Relaxed structures from a DFT study of Zr(NEtMe)4 adsorbed on Ge(100)-(2×1), with one H on each dimer atom

They can include metastable forms and reference structures, such as a clean host or a free molecule. Learned potentials proposed many of the starting structures, and made any amorphous part.

A slab (C12Ge112H80N4Zr), relaxed in r2SCAN+rVV10 with the first 64 atoms held:
209
Lattice="15.9997 0 0 0 15.9997 0 0 0 35" pbc="T T F"
H 0.803 2 5
H 3.196 2 5
H 4.803 2 5
H 7.196 2 5
H 8.803 2 5
H 11.196 2 5
H 12.803 2 5
H 15.196 2 5
H 0.8 6 5.007
H 3.2 6 5.007
H 4.8 6 5.007
H 7.2 6 5.007
H 8.8 6 5.007
H 11.2 6 5.007
H 12.8 6 5.007
H 15.2 6 5.007
H 0.803 10 5
H 3.196 10 5
H 4.803 10 5
H 7.196 10 5
H 8.803 10 5
H 11.196 10 5
H 12.803 10 5
H 15.196 10 5
H 0.8 14 5.007
H 3.2 14 5.007
H 4.8 14 5.007
H 7.2 14 5.007
H 8.8 14 5.007
H 11.2 14 5.007
H 12.8 14 5.007
H 15.2 14 5.007
Ge 2 2 5.937
Ge 6 2 5.937
Ge 10 2 5.937
Ge 14 2 5.937
Ge 2 6 5.937
Ge 6 6 5.937
Ge 10 6 5.937
Ge 14 6 5.937
Ge 2 10 5.937
Ge 6 10 5.937
Ge 10 10 5.937
Ge 14 10 5.937
Ge 2 14 5.937
Ge 6 14 5.937
Ge 10 14 5.937
Ge 14 14 5.937
Ge 2 0 7.352
Ge 6 0 7.352
Ge 10 0 7.352
Ge 14 0 7.352
Ge 2 4 7.352
Ge 6 4 7.352
Ge 10 4 7.352
Ge 14 4 7.352
Ge 2 8 7.352
Ge 6 8 7.352
Ge 10 8 7.352
Ge 14 8 7.352
Ge 2 12 7.352
Ge 6 12 7.352
Ge 10 12 7.352
Ge 14 12 7.352
Ge 0 0.031 8.757
Ge 4.001 0.031 8.761
Ge 7.999 0.032 8.762
Ge 12 0.031 8.759
Ge 0 3.971 8.756
Ge 4.001 3.969 8.76
Ge 8 3.968 8.762
Ge 11.999 3.969 8.759
Ge -0.001 8.031 8.759
Ge 4.001 8.031 8.761
Ge 8 8.033 8.762
Ge 12 8.033 8.76
Ge 0 11.962 8.753
Ge 4.001 11.967 8.759
Ge 8 11.972 8.763
Ge 11.999 11.967 8.759
Ge 4.002 5.999 10.089
Ge 7.998 6 10.089
Ge 12 6.001 10.085
Ge 15.998 6 10.085
Ge 0 13.992 10.072
Ge 4.003 13.998 10.085
Ge 8 14.003 10.094
Ge 11.998 13.997 10.084
Ge 0.001 2.004 10.248
Ge 4.003 2.001 10.258
Ge 7.997 2 10.262
Ge 11.998 2 10.255
Ge 4.002 10 10.259
Ge 8.001 10.002 10.261
Ge 11.998 10 10.259
Ge 15.997 9.998 10.256
Ge 1.998 6.002 11.445
Ge 10.001 6.002 11.449
Ge 13.998 5.998 11.45
Ge 1.995 13.991 11.434
Ge 14.004 13.99 11.435
Ge 6 5.995 11.458
Ge 5.998 14.002 11.458
Ge 10.003 14.004 11.455
Ge 1.998 2.003 11.709
Ge 5.997 2 11.73
Ge 10 1.998 11.72
Ge 14.003 2.003 11.708
Ge 1.997 10 11.715
Ge 6.001 10.002 11.724
Ge 10.001 10.004 11.727
Ge 13.998 10 11.721
Ge 1.998 4.119 13.002
Ge 5.998 4.116 13.028
Ge 10.002 4.117 13.002
Ge 13.999 4.114 13.008
Ge 1.997 7.884 13.005
Ge 6.002 7.883 13.012
Ge 10 7.882 13.012
Ge 13.998 7.88 13.01
Ge 1.997 12.116 13.003
Ge 6.002 12.119 13.018
Ge 10.001 12.124 13.019
Ge 13.999 12.119 13.009
Ge 1.99 15.878 12.979
Ge 5.997 15.883 13.023
Ge 10.002 15.886 13.018
Ge 14.008 15.879 12.976
Ge 8.011 4.748 14.273
Ge 11.998 4.746 14.271
Ge 0 4.751 14.267
Ge 3.987 4.763 14.272
Ge -0.001 7.246 14.268
Ge 8.001 7.244 14.275
Ge 12 7.242 14.272
Ge 3.996 7.255 14.267
Ge 0 12.757 14.265
Ge 3.993 12.751 14.267
Ge 8.001 12.761 14.281
Ge 12.004 12.767 14.275
Ge 3.973 15.243 14.251
Ge -0.001 15.251 14.252
Ge 8.001 15.255 14.281
Ge 12.025 15.262 14.254
H 5.977 2.4 15.694
H 0.004 4.214 15.709
H 3.946 4.248 15.719
H 8.048 4.203 15.711
H 11.992 4.206 15.712
H 0.001 7.781 15.711
H 3.993 7.789 15.71
H 8.001 7.779 15.719
H 12.001 7.777 15.716
H 0.002 12.227 15.709
H 3.985 12.224 15.713
H 8.004 12.227 15.725
H 12.008 12.238 15.72
H 3.893 15.773 15.688
H 7.99 15.79 15.728
H 12.105 15.819 15.682
H 15.998 15.797 15.691
H 9.88 1.294 15.923
H 5.889 0.807 16.444
C 5.69 1.87 16.62
H 10.037 14.919 16.608
H 4.599 1.973 16.732
H 6.087 14.726 16.742
C 9.785 1.533 16.997
H 9.203 2.454 17.076
H 6.208 4.308 17.066
H 10.802 1.734 17.368
H 4.634 14.278 17.634
N 9.154 0.457 17.737
H 6.078 13.255 17.712
C 5.731 14.301 17.686
C 9.95 15.251 17.661
N 6.422 2.355 17.769
C 6.154 3.756 18.019
H 10.983 15.48 17.974
H 8.437 13.773 18.134
H 5.118 3.892 18.375
H 10.098 13.254 18.447
C 9.412 14.102 18.494
H 8.149 4.319 18.624
Zr 7.368 0.793 18.745
N 6.241 15.049 18.816
C 7.125 4.378 19.004
H 6.883 5.43 19.166
H 9.303 14.389 19.544
H 10.22 2.412 19.823
H 4.005 13.632 19.783
H 7.098 3.866 19.966
H 6.484 13.327 19.99
C 6.045 14.336 20.07
H 10.451 0.737 20.323
C 4.587 14.211 20.502
N 7.809 1.398 20.649
H 4.127 15.198 20.589
H 5.702 1.259 20.719
C 10.249 1.745 20.688
H 6.609 14.848 20.858
H 11.076 2.053 21.329
C 6.555 1.512 21.369
C 8.941 1.798 21.453
H 4.512 13.71 21.469
H 6.379 2.534 21.735
H 8.779 2.823 21.83
H 6.504 0.833 22.234
H 9.008 1.159 22.349

A slab (C12Ge112H80N4Zr), relaxed in r2SCAN+rVV10 with the first 64 atoms held:
209
Lattice="15.9997 0 0 0 15.9997 0 0 0 35" pbc="T T F"
H 0.803 2 5
H 3.196 2 5
H 4.803 2 5
H 7.196 2 5
H 8.803 2 5
H 11.196 2 5
H 12.803 2 5
H 15.196 2 5
H 0.8 6 5.007
H 3.2 6 5.007
H 4.8 6 5.007
H 7.2 6 5.007
H 8.8 6 5.007
H 11.2 6 5.007
H 12.8 6 5.007
H 15.2 6 5.007
H 0.803 10 5
H 3.196 10 5
H 4.803 10 5
H 7.196 10 5
H 8.803 10 5
H 11.196 10 5
H 12.803 10 5
H 15.196 10 5
H 0.8 14 5.007
H 3.2 14 5.007
H 4.8 14 5.007
H 7.2 14 5.007
H 8.8 14 5.007
H 11.2 14 5.007
H 12.8 14 5.007
H 15.2 14 5.007
Ge 2 2 5.937
Ge 6 2 5.937
Ge 10 2 5.937
Ge 14 2 5.937
Ge 2 6 5.937
Ge 6 6 5.937
Ge 10 6 5.937
Ge 14 6 5.937
Ge 2 10 5.937
Ge 6 10 5.937
Ge 10 10 5.937
Ge 14 10 5.937
Ge 2 14 5.937
Ge 6 14 5.937
Ge 10 14 5.937
Ge 14 14 5.937
Ge 2 0 7.352
Ge 6 0 7.352
Ge 10 0 7.352
Ge 14 0 7.352
Ge 2 4 7.352
Ge 6 4 7.352
Ge 10 4 7.352
Ge 14 4 7.352
Ge 2 8 7.352
Ge 6 8 7.352
Ge 10 8 7.352
Ge 14 8 7.352
Ge 2 12 7.352
Ge 6 12 7.352
Ge 10 12 7.352
Ge 14 12 7.352
Ge 0 0.032 8.758
Ge 4 0.033 8.759
Ge 8.001 0.033 8.763
Ge 11.998 0.032 8.762
Ge 0 3.97 8.757
Ge 4.001 3.968 8.76
Ge 8.001 3.967 8.763
Ge 11.999 3.967 8.762
Ge 0.001 8.031 8.758
Ge 3.999 8.03 8.759
Ge 8 8.031 8.761
Ge 11.999 8.03 8.76
Ge 0 11.964 8.754
Ge 4 11.968 8.758
Ge 8 11.972 8.762
Ge 11.999 11.97 8.759
Ge 0.003 6 10.084
Ge 4.001 5.999 10.086
Ge 8.002 5.999 10.089
Ge 11.998 5.999 10.088
Ge -0.001 13.995 10.073
Ge 4 13.999 10.082
Ge 8 14.002 10.093
Ge 11.995 14 10.088
Ge -0.001 2.003 10.252
Ge 4.004 2 10.259
Ge 8.004 2 10.267
Ge 11.994 2 10.263
Ge 0.003 9.999 10.253
Ge 3.998 9.999 10.253
Ge 7.999 10.002 10.257
Ge 12 10 10.254
Ge 2.002 5.998 11.45
Ge 14.003 6.003 11.444
Ge 1.995 13.992 11.435
Ge 14.003 13.996 11.437
Ge 6 6 11.45
Ge 10.001 5.997 11.457
Ge 5.995 14.006 11.451
Ge 9.999 14.003 11.462
Ge 1.998 2.003 11.712
Ge 6.003 1.998 11.728
Ge 9.999 1.999 11.741
Ge 14 2.003 11.714
Ge 2.001 9.999 11.718
Ge 5.995 10.002 11.715
Ge 10.001 10.003 11.716
Ge 14.004 10.001 11.711
Ge 2.002 4.116 13.011
Ge 6.002 4.119 13.012
Ge 10.002 4.123 13.032
Ge 14.002 4.122 13.003
Ge 2.002 7.881 13.008
Ge 5.997 7.886 13.005
Ge 10.001 7.889 13.004
Ge 14.005 7.887 13.002
Ge 2 12.118 13.007
Ge 5.992 12.119 13.002
Ge 10 12.113 13.015
Ge 14.004 12.116 12.998
Ge 1.992 15.878 12.981
Ge 6.002 15.88 13.023
Ge 9.995 15.877 13.037
Ge 14.005 15.879 12.991
Ge 0.001 4.754 14.268
Ge 4.002 4.75 14.274
Ge 7.993 4.771 14.277
Ge 12.014 4.775 14.271
Ge 0.001 7.249 14.268
Ge 4.001 7.247 14.271
Ge 7.999 7.263 14.266
Ge 12.005 7.266 14.263
Ge 7.99 12.737 14.267
Ge 12.01 12.742 14.266
Ge -0.001 12.754 14.264
Ge 3.997 12.761 14.269
Ge 0.002 15.249 14.256
Ge 7.993 15.23 14.295
Ge 12.02 15.236 14.261
Ge 3.978 15.257 14.254
H 10.67 2.219 15.517
H 4.004 4.214 15.717
H 15.995 4.219 15.711
H 7.965 4.266 15.729
H 12.054 4.262 15.72
H -0.001 7.786 15.71
H 4.001 7.784 15.713
H 7.999 7.8 15.708
H 12.007 7.801 15.706
H 3.998 12.228 15.714
H 7.97 12.176 15.7
H 12.027 12.206 15.708
H 15.996 12.22 15.707
H 7.99 15.741 15.747
H 0.005 15.791 15.697
H 3.905 15.811 15.683
H 12.079 15.76 15.705
H 6.162 1.337 15.912
H 8.964 1.987 15.922
C 9.98 1.967 16.325
H 10.205 0.94 16.632
H 10.451 14.135 16.754
H 5.965 14.905 16.798
C 6.183 1.63 16.977
H 6.782 2.539 17.061
H 9.859 3.951 17.138
H 8.762 13.959 17.195
H 5.146 1.877 17.255
C 10.122 2.937 17.484
H 9.958 11.864 17.637
C 9.77 14.018 17.618
N 6.724 0.585 17.82
H 11.183 2.998 17.79
C 5.901 15.393 17.79
H 4.84 15.669 17.91
H 11.907 15.533 18.116
C 10.093 12.704 18.322
N 9.841 15.19 18.464
N 9.281 2.577 18.609
H 11.125 12.679 18.674
H 5.673 13.48 18.765
H 7.32 14.084 18.813
Zr 8.489 0.685 18.917
C 6.269 14.387 18.871
C 11.179 15.486 18.942
H 8.864 4.569 19.183
H 9.436 12.559 19.182
H 11.2 0.466 19.439
C 9.26 3.633 19.604
H 11.549 14.753 19.672
H 6.094 14.799 19.866
H 10.268 3.855 19.989
H 8.637 3.351 20.454
H 6.318 1.707 20.692
N 8.086 0.604 20.931
C 6.867 1.17 21.472
H 8.259 13.885 21.464
H 9.894 15.751 21.508
H 6.183 0.413 21.881
C 8.889 15.902 21.918
H 7.081 1.887 22.279
C 8.325 14.544 22.332
H 9.012 0.536 22.81
H 7.329 14.637 22.766
H 8.969 14.07 23.076

A slab (C12Ge112H80N4Zr), relaxed in r2SCAN+rVV10 with the first 64 atoms held:
209
Lattice="15.9997 0 0 0 15.9997 0 0 0 35" pbc="T T F"
H 0.803 2 5
H 3.196 2 5
H 4.803 2 5
H 7.196 2 5
H 8.803 2 5
H 11.196 2 5
H 12.803 2 5
H 15.196 2 5
H 0.8 6 5.007
H 3.2 6 5.007
H 4.8 6 5.007
H 7.2 6 5.007
H 8.8 6 5.007
H 11.2 6 5.007
H 12.8 6 5.007
H 15.2 6 5.007
H 0.803 10 5
H 3.196 10 5
H 4.803 10 5
H 7.196 10 5
H 8.803 10 5
H 11.196 10 5
H 12.803 10 5
H 15.196 10 5
H 0.8 14 5.007
H 3.2 14 5.007
H 4.8 14 5.007
H 7.2 14 5.007
H 8.8 14 5.007
H 11.2 14 5.007
H 12.8 14 5.007
H 15.2 14 5.007
Ge 2 2 5.937
Ge 6 2 5.937
Ge 10 2 5.937
Ge 14 2 5.937
Ge 2 6 5.937
Ge 6 6 5.937
Ge 10 6 5.937
Ge 14 6 5.937
Ge 2 10 5.937
Ge 6 10 5.937
Ge 10 10 5.937
Ge 14 10 5.937
Ge 2 14 5.937
Ge 6 14 5.937
Ge 10 14 5.937
Ge 14 14 5.937
Ge 2 0 7.352
Ge 6 0 7.352
Ge 10 0 7.352
Ge 14 0 7.352
Ge 2 4 7.352
Ge 6 4 7.352
Ge 10 4 7.352
Ge 14 4 7.352
Ge 2 8 7.352
Ge 6 8 7.352
Ge 10 8 7.352
Ge 14 8 7.352
Ge 2 12 7.352
Ge 6 12 7.352
Ge 10 12 7.352
Ge 14 12 7.352
Ge 0.001 0.034 8.761
Ge 4 0.033 8.762
Ge 7.999 0.034 8.761
Ge 12 0.032 8.76
Ge 0.001 3.967 8.76
Ge 4.001 3.968 8.762
Ge 7.999 3.968 8.762
Ge 12 3.965 8.757
Ge -0.001 8.03 8.757
Ge 4 8.029 8.76
Ge 8 8.029 8.758
Ge 12 8.033 8.757
Ge -0.001 11.969 8.758
Ge 4 11.97 8.76
Ge 8 11.969 8.759
Ge 12 11.972 8.758
Ge 0.002 5.999 10.084
Ge 4.002 5.998 10.09
Ge 7.997 6 10.088
Ge 12.002 5.998 10.077
Ge -0.001 14 10.084
Ge 3.999 14.001 10.088
Ge 7.999 14.001 10.086
Ge 11.999 14.001 10.088
Ge 15.997 9.999 10.249
Ge 0.004 2.001 10.264
Ge 4 2.002 10.265
Ge 7.995 2.001 10.264
Ge 12.001 1.999 10.259
Ge 4.001 9.999 10.254
Ge 8.001 9.998 10.252
Ge 12 10.003 10.251
Ge 1.999 5.996 11.449
Ge 10.005 5.999 11.438
Ge 13.998 5.998 11.441
Ge 1.996 14 11.448
Ge 6 5.999 11.459
Ge 6.001 14.001 11.45
Ge 9.998 14.001 11.451
Ge 14 14.001 11.45
Ge 2.003 2.003 11.733
Ge 5.996 2.003 11.735
Ge 10 1.999 11.72
Ge 14.002 2.002 11.723
Ge 1.996 9.997 11.707
Ge 6.004 9.994 11.713
Ge 10.001 10.003 11.712
Ge 13.998 10.003 11.711
Ge 2.009 4.125 13.024
Ge 5.994 4.123 13.029
Ge 10.006 4.121 13.001
Ge 14.005 4.123 13.01
Ge 2 7.885 12.997
Ge 5.997 7.886 13.016
Ge 10.006 7.882 12.991
Ge 13.996 7.884 12.992
Ge 1.993 12.108 12.996
Ge 6.005 12.109 12.998
Ge 9.999 12.117 13.008
Ge 14 12.117 13.007
Ge 2.001 15.877 13.015
Ge 5.994 15.878 13.02
Ge 9.998 15.882 13.013
Ge 14.001 15.882 13.012
Ge 3.998 12.722 14.248
Ge 0.002 4.765 14.275
Ge 3.998 4.765 14.299
Ge 8.013 4.757 14.269
Ge 12.002 4.758 14.267
Ge 3.991 7.258 14.275
Ge 8.012 7.257 14.258
Ge 12.001 7.252 14.26
Ge 15.995 7.265 14.253
Ge 0.001 12.747 14.268
Ge 7.998 12.747 14.269
Ge 12 12.75 14.268
Ge 0.001 15.244 14.275
Ge 3.995 15.208 14.264
Ge 7.998 15.243 14.275
Ge 12 15.246 14.271
H 2.702 2.119 15.669
H 8.045 4.212 15.709
H 11.998 4.225 15.71
H 15.986 4.226 15.717
H 3.965 7.814 15.71
H 8.045 7.827 15.685
H 11.999 7.793 15.702
H 15.977 7.847 15.676
H 0.003 12.207 15.709
H 3.998 12.19 15.693
H 7.996 12.208 15.711
H 12 12.214 15.711
H 3.981 15.673 15.724
H 0 15.777 15.719
H 7.998 15.775 15.721
H 12 15.779 15.715
H 3.985 4.249 15.758
H 5.083 1.907 16.118
H 6.131 5.491 16.638
C 2.539 2.124 16.764
H 1.637 2.707 16.957
H 6.006 7.204 16.997
H 2.347 1.08 17.055
C 4.879 1.928 17.207
H 0.471 6.109 17.192
H 2.091 6.757 17.397
H 4.741 0.874 17.5
N 3.672 2.68 17.466
C 6.096 6.211 17.464
H 6.307 3.513 17.584
H 8.26 6.323 17.591
H 6.973 1.896 17.748
C 6.084 2.501 17.932
C 1.25 6.311 17.944
C 7.406 6.141 18.247
N 4.922 5.937 18.263
H 15.805 4.115 18.411
H 0.45 8.261 18.431
N 1.694 5.057 18.521
H 4.266 7.935 18.561
Zr 3.632 4.387 18.663
H 7.527 5.156 18.703
C 0.705 7.33 18.943
H 5.915 2.534 19.013
H 7.434 6.888 19.042
C 0.625 4.288 19.126
C 4.547 7.038 19.133
H 0.991 3.305 19.441
H 15.802 6.967 19.436
H 3.669 6.767 19.741
H 1.444 7.557 19.715
H 5.336 7.32 19.843
H 0.195 4.767 20.015
H 2.933 1.926 20.24
N 3.934 3.732 20.601
C 3.359 2.489 21.075
H 5.28 5.224 21.127
H 4.125 1.85 21.542
C 4.704 4.43 21.613
H 2.559 2.632 21.815
H 5.445 3.742 22.056
H 3.127 5.735 22.316
C 3.861 5.04 22.732
H 3.319 4.274 23.288
H 4.49 5.583 23.441

A slab (C12Ge112H80N4Zr), relaxed in r2SCAN+rVV10 with the first 64 atoms held:
209
Lattice="15.9997 0 0 0 15.9997 0 0 0 35" pbc="T T F"
H 0.803 2 5
H 3.196 2 5
H 4.803 2 5
H 7.196 2 5
H 8.803 2 5
H 11.196 2 5
H 12.803 2 5
H 15.196 2 5
H 0.8 6 5.007
H 3.2 6 5.007
H 4.8 6 5.007
H 7.2 6 5.007
H 8.8 6 5.007
H 11.2 6 5.007
H 12.8 6 5.007
H 15.2 6 5.007
H 0.803 10 5
H 3.196 10 5
H 4.803 10 5
H 7.196 10 5
H 8.803 10 5
H 11.196 10 5
H 12.803 10 5
H 15.196 10 5
H 0.8 14 5.007
H 3.2 14 5.007
H 4.8 14 5.007
H 7.2 14 5.007
H 8.8 14 5.007
H 11.2 14 5.007
H 12.8 14 5.007
H 15.2 14 5.007
Ge 2 2 5.937
Ge 6 2 5.937
Ge 10 2 5.937
Ge 14 2 5.937
Ge 2 6 5.937
Ge 6 6 5.937
Ge 10 6 5.937
Ge 14 6 5.937
Ge 2 10 5.937
Ge 6 10 5.937
Ge 10 10 5.937
Ge 14 10 5.937
Ge 2 14 5.937
Ge 6 14 5.937
Ge 10 14 5.937
Ge 14 14 5.937
Ge 2 0 7.352
Ge 6 0 7.352
Ge 10 0 7.352
Ge 14 0 7.352
Ge 2 4 7.352
Ge 6 4 7.352
Ge 10 4 7.352
Ge 14 4 7.352
Ge 2 8 7.352
Ge 6 8 7.352
Ge 10 8 7.352
Ge 14 8 7.352
Ge 2 12 7.352
Ge 6 12 7.352
Ge 10 12 7.352
Ge 14 12 7.352
Ge 0 0.033 8.76
Ge 4.001 0.032 8.761
Ge 8 0.032 8.761
Ge 12 0.032 8.759
Ge 0 3.968 8.76
Ge 4 3.967 8.762
Ge 8 3.967 8.76
Ge 12 3.968 8.76
Ge -0.001 8.034 8.758
Ge 4 8.03 8.76
Ge 7.999 8.028 8.76
Ge 12.001 8.031 8.758
Ge 0 11.971 8.759
Ge 3.999 11.97 8.76
Ge 8.001 11.967 8.757
Ge 12 11.969 8.758
Ge 4.002 5.998 10.089
Ge 7.997 5.997 10.089
Ge 12.001 6 10.084
Ge 15.997 6.002 10.082
Ge 0.002 14.002 10.088
Ge 3.998 14.001 10.088
Ge 8.003 13.997 10.082
Ge 12.001 14 10.084
Ge 0.002 2 10.26
Ge 4.003 2 10.263
Ge 7.998 2.001 10.261
Ge 11.998 2 10.259
Ge -0.002 10.003 10.254
Ge 3.998 10 10.253
Ge 8.002 9.998 10.252
Ge 12.004 10 10.253
Ge 1.996 6.006 11.443
Ge 10.001 6.001 11.446
Ge 14 6 11.449
Ge 6.004 13.994 11.441
Ge 10.002 14.002 11.447
Ge 14 13.998 11.448
Ge 5.999 5.991 11.459
Ge 1.999 14.009 11.456
Ge 2.002 1.998 11.725
Ge 6.002 2 11.732
Ge 9.997 1.997 11.724
Ge 13.999 2 11.719
Ge 1.996 10.007 11.714
Ge 6 9.998 11.708
Ge 10.004 9.999 11.71
Ge 14.001 10.002 11.719
Ge 1.996 4.124 13
Ge 5.998 4.117 13.038
Ge 10 4.121 13.005
Ge 13.999 4.118 13.01
Ge 1.994 7.891 13
Ge 6.001 7.887 13.001
Ge 10.003 7.886 13.002
Ge 14 7.883 13.008
Ge 2 12.122 13.007
Ge 5.999 12.109 12.998
Ge 10.006 12.114 12.997
Ge 14.003 12.119 13.012
Ge 2.008 15.886 13.029
Ge 6.005 15.871 13.002
Ge 9.996 15.878 13.017
Ge 13.999 15.881 13.004
Ge 0.001 4.754 14.268
Ge 3.981 4.777 14.269
Ge 8.012 4.769 14.275
Ge 11.998 4.755 14.269
Ge 0.001 7.25 14.268
Ge 3.996 7.268 14.258
Ge 8.003 7.262 14.263
Ge 11.999 7.25 14.268
Ge 4.004 12.748 14.262
Ge 8.003 12.73 14.254
Ge 0.003 12.757 14.275
Ge 11.999 12.75 14.268
Ge 4.019 15.242 14.274
Ge 7.997 15.222 14.271
Ge 12.001 15.246 14.269
Ge 15.993 15.253 14.274
H 6.453 1.924 15.422
H 0.008 4.216 15.711
H 11.995 4.22 15.712
H 3.923 4.284 15.723
H 8.05 4.259 15.725
H 0.002 7.786 15.711
H 3.995 7.801 15.702
H 8.004 7.8 15.705
H 11.997 7.787 15.71
H 0.005 12.221 15.719
H 4 12.198 15.699
H 8.012 12.178 15.69
H 11.994 12.213 15.71
H 7.979 15.722 15.723
H 4.083 15.762 15.724
H 12.004 15.779 15.713
H 15.956 15.788 15.716
H 4.813 1.931 16.087
C 5.859 2.14 16.329
H 2.196 1.21 16.485
H 5.952 3.222 16.513
H 2.227 14.622 16.538
H 8.301 1.578 16.829
H 5.957 14.22 16.869
N 6.308 1.36 17.456
C 2.271 1.087 17.583
H 5.696 12.648 17.615
C 2.507 14.704 17.604
H 7.288 13.429 17.721
C 7.701 1.642 17.753
C 6.202 13.614 17.753
H 3.177 13.872 17.833
H 1.245 0.868 17.922
H 3.747 2.662 17.928
H 2.083 3.217 17.887
N 3.14 15.97 17.902
H 7.806 2.686 18.097
C 2.724 2.396 18.213
H 1.58 14.568 18.181
H 8.29 15.669 18.424
Zr 5.071 0.192 18.662
C 8.286 0.699 18.79
H 9.313 0.981 19.027
N 5.804 14.3 18.965
H 2.685 2.338 19.303
H 7.718 0.721 19.726
H 5.679 11.584 19.661
H 7.307 13.437 20.148
H 6.231 2.708 20.189
C 6.221 13.63 20.181
C 5.489 12.317 20.447
N 4.985 1.085 20.507
H 4.411 12.486 20.499
H 3.46 15.7 20.915
C 5.6 2.305 20.989
H 6.052 14.313 21.02
H 4.822 3.064 21.181
C 3.977 0.54 21.396
H 5.816 11.879 21.392
H 3.211 1.289 21.653
H 7.222 1.381 22.09
H 4.397 0.157 22.335
C 6.441 2.128 22.251
H 6.918 3.07 22.528
H 5.833 1.805 23.096

The free adsorbate (C12H32N4Zr), relaxed in r2SCAN+rVV10:
49
C12H32N4Zr
Zr -0.141 0.033 -0.169
C -3.132 -2.689 1.186
C -1.623 -2.517 1.024
N -1.236 -1.717 -0.121
C -1.48 -2.369 -1.391
H -3.618 -1.715 1.273
H -3.569 -3.21 0.333
H -3.36 -3.271 2.082
H -1.154 -3.514 0.957
H -1.218 -2.049 1.927
H -0.998 -1.814 -2.206
H -1.062 -3.389 -1.409
H -2.546 -2.446 -1.644
C 2.806 0.978 1.743
C 1.492 1.112 2.489
N 0.369 0.604 1.738
C -0.879 0.74 2.463
H 2.765 1.491 0.78
H 3.042 -0.07 1.549
H 3.621 1.407 2.328
H 1.565 0.588 3.456
H 1.321 2.175 2.74
H -0.909 0.115 3.368
H -1.736 0.429 1.842
H -1.075 1.78 2.768
C 2.107 -2.349 -0.209
C 2.542 -1.263 -1.178
N 1.577 -0.189 -1.309
C 2.018 0.774 -2.298
H 1.212 -2.863 -0.564
H 1.885 -1.938 0.782
H 2.899 -3.089 -0.085
H 3.511 -0.849 -0.85
H 2.734 -1.718 -2.165
H 1.28 1.569 -2.422
H 2.168 0.304 -3.282
H 2.977 1.238 -2.016
C 0.072 3.402 -0.13
C -1.045 2.965 -1.06
N -1.222 1.528 -1.115
C -2.324 1.183 -1.992
H 0.193 4.486 -0.166
H 1.028 2.952 -0.415
H -0.137 3.115 0.902
H -0.841 3.347 -2.076
H -1.986 3.45 -0.748
H -2.152 1.54 -3.02
H -3.272 1.626 -1.65
H -2.471 0.101 -2.036
